Computed values

compound & space group & system & functional & remark & result \\
\hline
D019 Co3Pt & - & (0001) surface, film 6.1 angstroms in thickness & DFT-r2SCAN & doubtful & electronic density of states near the Fermi level (within about 0.2 eV) 0.507 states/eV per atom; near-E_F spin polarization -65.95 % \\
Ti2Nb2CN3 & P4/mmm & (110) surface, 4.3 Å film & DFT-HSE06 & - & electronic density of states near the Fermi level (within about 0.2 eV) 0.492 states/eV per atom \\
Tl2RuCl2Br4 & C2/m & (001) surface, film 11.6 angstroms in thickness & DFT-PBEsol & - & electronic density of states near the Fermi level (within about 0.2 eV) 0.570 states/eV per atom; near-E_F spin polarization -95.60 %; maximum spin magnetic moment on a single atom 1.208 μ_B \\
ZrGaSe & P4/nmm & (100) surface, film 5.5 angstroms in thickness & DFT-HSE06 & - & electronic density of states near the Fermi level (within about 0.2 eV) 0.313 states/eV per atom \\